Within r2SCAN, Hf4SnSi in No. 124 is found to have a ħω_p (intraband, unscreened) of 3.35 eV, a smallest principal value of unscreened ħω_p of 2.59 eV, a position of the lowest plasmon resonance of 16.78 eV, an α_s (opaque sample) of 47 %, a luminous transmittance of a 10 nm thick film of 28 % and a hyperbolic window width of 0.00 eV.
PdPt2In4 in No. 166 was studied in r2SCAN, where its ħω_p (intraband, unscreened) equals 6.15 eV, its smallest principal value of unscreened ħω_p equals 5.41 eV, its position of the lowest plasmon resonance equals 10.21 eV, its plasmonic quality factor −ε_1/ε_2 at 633 nm equals 0.78, its α_s (opaque sample) equals 29 % and its luminous transmittance of a 10 nm thick film equals 35 %.